Task: estimate the DFT (PBEsol) result for W2AlAgO8 (P2/c).
Answer: formation energy -2.12 eV/atom

Task: estimate the optB88-vdW result for a sheet of NbS2Cl2 (C2/m) (2L).
Answer: electron affinity (EA) 4.22 eV

Q: What does DFT (PBE) give for the (001) surface of Sn4Ge3 (C2/m) (18.5 Å film)?
A: The average DOS within approximately ±0.2 eV of the Fermi level is 0.491 states/eV per atom.

Task: estimate the DFT (PBEsol) result for the AlLiS2 (11-20) surface (P3m1) (7.5 Å thick layer).
Answer: electron affinity (EA) 3.50 eV

Task: estimate the DFT (PBEsol) result for ordered Ba0.5Sr0.5Zr0.5Ti0.5O3 (Pmmm) (remark: doubtful: the cell and its end members may not have kept one structure).
Answer: ΔE_mix vs. P4/mmm Ba2ZrTiO6 and P4/mmm Sr2ZrTiO6 2.571 meV atom⁻¹

Q: What does DFT (PBEsol) give for the ordered Mg0.5Cd0.5S0.5Se0.5 (11-20) surface (P3m1) (12.5 Å thick layer)?
A: The mean NN distance is 2.468 angstrom, the slab thickness between the outermost nuclei is 10.89 angstrom and the shortest interatomic distance is 2.369 angstrom.

Q: What does DFT (PBEsol) give for a (10-10) film of CrPdSb2 (thickness of about 7 Å, with substitution of the outermost Sb by As)?
A: The average DOS within approximately ±0.2 eV of the Fermi level is 0.557 states/eV per atom, the spin polarisation near the Fermi level is 6.73 % and the largest on-site spin moment is 2.735 Bohr magnetons.

Task: estimate the DFT (PBE) result for ordered Sn0.5Ge0.5Sb2Te4 (P-1).
Answer: average DOS within approximately ±0.4 eV of the Fermi level 0.446 states/eV per atom

Q: What does r2SCAN+D3(BJ) give for the point defect v_{P}⁰ in ordered In0.5Ga0.5P (R-3m) (28-atom host supercell, chemical potentials taken from the elemental phases)?
A: The E_f is -0.29 eV.

Q: What does DFT (PBE) give for the point defect N_{i}⁰ in ZrHfCN (P4/mmm) (periodic cell with 32 atoms)?
A: The average DOS within approximately ±0.4 eV of the Fermi level is 0.229 states/eV per atom.

Task: estimate the DFT (PBE) result for the (010) surface of W3MoSi8 (Immm) (3.9 Å film).
Answer: average DOS within approximately ±0.2 eV of the Fermi level 1.090 states/eV per atom

Q: What does SevenNet-0 (machine-learned potential) give for NiCo2 (P-3m1) (remark: without LO-TO splitting)?
A: The top zone-centre optical mode is 270 cm-1.

Task: estimate the DFT-LDA result for GaAlN2 (P-4m2).
Answer: volume per atom 10.7 A^3/atom

Q: What does DFT (PBEsol) give for the (111) surface of fluorite-type PtAl2 (Fm-3m) (13.6 Å film)?
A: The E_surf is 1.33 J/m2.

Task: estimate the DFT (PBEsol) result for the point defect Sn_{P} in TaPO5 (C2/c) (site fraction 1/4).
Answer: substitution energy E_sub 6.02 eV

Task: estimate the HSE06@PBE result for the Li4NH (110) surface (I41/a) (5.1 Å thick layer).
Answer: electron affinity (EA) 1.50 eV

Q: What does AM05 give for the Au (110) surface (Im-3m) (11.7 Å thick layer)?
A: The average DOS within approximately ±0.2 eV of the Fermi level is 0.316 states/eV per atom.

Task: estimate the AM05 result for V2TaNbO8 (C222) (remark: doubtful: it includes the strain energy of another functional's geometry).
Answer: ΔE_mix vs. I-4m2 VNbO4 and I-4m2 VTaO4 1.781 meV atom⁻¹

Task: estimate the DFT (PBE) result for the bcc Li (110) surface (12.1 Å thick layer).
Answer: E_vac − E_F 3.25 eV
In experiments on Li (bcc, Im-3m), the work function is 2.93 eV (298 K).

Task: estimate the DFT (PBEsol) result for Pt substituting for Co in La2FeCoSi2 (P-4m2) (1 in 4).
Answer: lattice parameter a 3.998 angstrom, c 7.237 angstrom, ⟨d⟩ from the doped site to its 4 NNs 2.429 angstrom and atomic volume change ΔΩ/Ω_0 1.129 %

Task: estimate the DFT (PBE) result for the point defect v_{O}⁰ (site 4 of 6) in ZnSiO3 (Cm) (40-atom host supercell, chemical potentials taken from the elemental phases) (remark: doubtful: the cells may differ in a second way, such as a distortion that only some of them made, so their differences needn't come from the stated change).
Answer: E_f 5.18 eV

Q: What does DFT (PBEsol) give for As substituting for Si (next to 3 Pb and 1 Si) in PbSi3 (R3m) (16.7% As)?
A: The lattice parameter a is 4.021 angstrom, the c is 21.35 angstrom, the ⟨d⟩ from the doped site to its 4 NNs is 2.646 angstrom and the atomic volume change ΔΩ/Ω_0 is 2.753 %.

Q: What does HSE06 hybrid DFT give for SnZnBeGeP4 (I-4)?
A: The computed direct band gap is 1.880 eV.

Task: estimate the r2SCAN+D3(BJ) result for the point defect v_{Sn}⁰ (site 1 of 4) in Sn4Si4C5Ge3 (Pm) (32-atom host supercell, chemical potentials taken from the elemental phases).
Answer: E_f 2.81 eV

Task: estimate the MACE-MPA-0 (machine-learned potential) result for the Ni2FeMn (110) surface (Pmmm) (8.3 Å thick layer).
Answer: E_surf 2.02 J/m2

Task: estimate the r2SCAN+rVV10 result for the (100) facet of bismite (Bi2O3) (10.8 Å thick layer).
Answer: electron affinity (EA) 1.89 eV

Task: estimate the DFT (PBE) result for the TaTiLaO6 (11-20) surface (P312) (5.3 Å thick layer).
Answer: mean NN distance 1.914 angstrom, slab thickness between the outermost nuclei 4.554 angstrom and shortest interatomic distance 1.760 angstrom

Q: What does HSE06 hybrid DFT give for the point defect Se_{W}⁰ in ordered W0.5Mo0.5SeTe (P-6m2) (periodic cell with 24 atoms) (remark: doubtful)?
A: The net spin magnetic moment per cell is 0.500 Bohr magnetons and the largest on-site spin moment is 0.061 Bohr magnetons.

Task: estimate the DFT (PBE) result for the alpha-MoSi2 (001) surface (I4/mmm) (7.8 Å thick layer) (remark: doubtful: it includes the strain energy of another functional's geometry).
Answer: E_surf 2.31 J/m2

Q: What does DFT (PBEsol) give for Ba (Im-3m)?
A: The average DOS within approximately ±0.4 eV of the Fermi level is 1.405 states/eV per atom, the arithmetic mean of the Voigt and Reuss shear moduli is 6.33 GPa, the Young's modulus E in the Hill approximation is 15.47 GPa, the second-order elastic constant C11 is 12.76 GPa, the second-order elastic constant C12 is 7.52 GPa and the second-order elastic constant C44 is 11.27 GPa.
In the lab, it shows a shear modulus of 4.91 GPa, a Young's modulus of 13 GPa (bcc), a C11 of 12.6 GPa (single crystal), a C12 of 8 GPa (single crystal) and a C44 of 9.5 GPa (single crystal).

Q: What does DFT (PBE) give for the NbAlN2 (11-20) surface (R-3m) (4.3 Å thick layer)?
A: The E_vac − E_F is 3.92 eV.

Q: What does DFT (PBEsol) give for a (001) film of MnMgGe (~13 Å thick)?
A: The lattice parameter a is 3.828 angstrom, the mean NN distance is 2.556 angstrom and the geometric thickness (center to center of the outermost atoms) is 10.56 angstrom.